DFT results

monoclinic HfO2 (P21/c), interstitial C, net spin 0 μB at charge 0 and 1 μB at charge -1, in a metastable form at charge 0 | r2SCAN meta-GGA (remark: one charge is never the lowest (negative U); the host also self-traps holes; such energies were too low in their lab check) | vertical PL energy, valence band hole captured by the defect at q = -1: 1.51 eV | E_abs for hole photoemission to the valence band from q = 0 (vertical): 4.34 eV